Computed values

Crystal & Symmetry & System & Theory & Remark & Substitutional energy [eV] \\
\hline
K2Na2SSe & P4mm & Te substituting for S, 1 in 4 & r2SCAN+rVV10 & - & 0.58 \\
Na2Ga2GeS6 & Fdd2 & Pb substituting for Ge, 1 in 4 & r2SCAN+rVV10 & doubtful: it includes the strain energy of another functional's geometry & 1.32 \\
Sn$_2$Ge$_2$Se$_3$Te & Pm, no. 6 & Bi on the Te site (3-fold site), 1 in 4 & LDA & doubtful: it includes the strain energy of another functional's geometry & 1.08 \\
geikielite (MgTiO$_3$) & - & Au on the Mg site, 1 in 8 & BLYP & doubtful: it includes the strain energy of another functional's geometry & 7.81 \\
lanthanum scandium oxide La$_3$ScO$_6$ & Cmc2$_1$, no. 36 & N on the O site (site 1 of 4), 1 in 24 & HSE06 & - & 5.70 \\
Ga$_5$Al$_3$AsSb$_7$ & Pmm2, no. 25 & Si on the Al site (site 2 of 3), 1 in 6 & LAK & doubtful: it includes the strain energy of another functional's geometry & 1.31 \\
SnGe11 & P1 & Sb substituting for Ge (site 9 of 11), 1 in 33 & optB86b-vdW & doubtful: it includes the strain energy of another functional's geometry & 0.60 \\
palladium boride Pd$_2$B & Pnnm, no. 58 & Au on the Pd site, 1 in 16 & r2SCAN & - & 1.03 \\
NiAs-type AlAs & - & Re on the Al site, 1 in 36 & r2SCAN & doubtful & 1.75 \\
Ca$_3$AsP$_2$ & P$\bar{6}$2m, no. 189 & Si on the As site, 1 in 6 & MACE-MPA-0 (machine-learned potential) & - & 1.49 \\
Ta-Nb-Mo compound Ta$_3$NbMo$_4$ & P4/mmm, no. 123 & vanadium on the Nb site, 1 in 4 & HSE06 & - & 0.31 \\
Sn3GeSSe7 & P3m1 & Sb substituting for Se (site 7 of 7), 1 in 28 & r2SCAN & doubtful: it includes the strain energy of another functional's geometry & 2.11 \\
HfPd9Zn2 & P4/mmm & Au substituting for Pd (site 3 of 4), 1 in 18 & HSE06 & - & -0.09 \\
Mg2SnSiN4 & I-4 & Sb substituting for Si, under -1.5% of biaxial strain in the (001) plane, 1 in 4 & r2SCAN+D3(BJ)-ATM & doubtful: it includes the strain energy of another functional's geometry & 5.74 \\
scandium aluminum nitride Sc$_2$AlN & P6$_3$/mmc, no. 194 & In on the Al site, 1 in 8 & r2SCAN & - & -0.33 \\
Sc-Cu-Zn compound Sc$_2$Cu$_2$Zn$_3$ & C2/m, no. 12 & Al on the Zn site (12-fold site), 1 in 12 & r2SCAN & - & -0.23 \\
B1 MgSe & - & S on the Se site, 1 in 27 & PBEsol & - & -0.38 \\
Nb-Ir compound NbIr & P4/mmm, no. 123 & Ag on the Ir site, 1 in 16 & r2SCAN & - & 1.65 \\
Y-Ag-Sn compound Y$_2$AgSn & P4/mmm, no. 123 & Li on the Ag site, 1 in 8 & r2SCAN & - & 0.10 \\
In$_6$NP$_2$As$_3$ & P1, no. 1 & Sn on the As site (site 1 of 3), 1 in 12 & rev-vdW-DF2 & doubtful: it includes the strain energy of another functional's geometry & 1.52 \\
barium gold copper arsenide Ba$_2$Au$_3$CuAs$_4$ & C222, no. 21 & Ge on the As site (site 3 of 3), 1 in 12 & PBEsol & - & 0.24 \\
magnesium rhodium bismuth oxide Mg$_2$RhBiO$_6$ & R3, no. 146 & Co on the Rh site, 1 in 4 & r2SCAN & - & -0.34 \\
Sn$_4$Ge$_4$SSe$_7$ & Pm, no. 6 & Br on the Se site (site 5 of 5), 1 in 14 & HSE06 & doubtful: it includes the strain energy of another functional's geometry & 0.92 \\
Ca-Zn-Sn compound Ca$_4$Zn$_3$Sn & R$\bar{3}$m, no. 166 & Ga on the Zn site (8-fold site), 1 in 12 & PBEsol & - & -0.67 \\
Co5Pt7 & Cm & Ni substituting for Co (site 4 of 5), 1 in 15 & HSE06 & doubtful: it includes the strain energy of another functional's geometry & 0.46 \\
zirconium platinum silicide ZrPtSi & Pnma, no. 62 & In on the Si site, 1 in 8 & PBEsol & - & 2.28 \\
ramsdellite TiO2 & Pnma & Li substituting for Ti, 1 in 8 & optB88-vdW & doubtful: it includes the strain energy of another functional's geometry & 9.51 \\
IrNiGe$_2$Si$_2$ & R$\bar{3}$m, no. 166 & Al on the Ge site, 1 in 8 & revTPSS & doubtful: it includes the strain energy of another functional's geometry & -0.69 \\
SnSbTe3 & P21/m & Si substituting for Sb, 1 in 8 & LDA & doubtful: it includes the strain energy of another functional's geometry & 0.56 \\
CoWP2 & P63/mmc & Ni substituting for Co, 1 in 8 & PBEsol & - & 0.20 \\
niobium sulfide NbS$_2$ & - & Bi on the Nb site in a sheet, 1 in 12 & LDA & doubtful: it includes the strain energy of another functional's geometry & 3.98 \\
niobium nickel boride NbNiB & P$\bar{6}$2m, no. 189 & Co on the Ni site, 1 in 9 & HSE06 & doubtful: it includes the strain energy of another functional's geometry & -0.21 \\